First-principles data

InBAl2As4 (Pm) was studied in DFT (LDA) (remark: doubtful), where its hole mass (harmonic mean over directions) equals 0.161 m_e.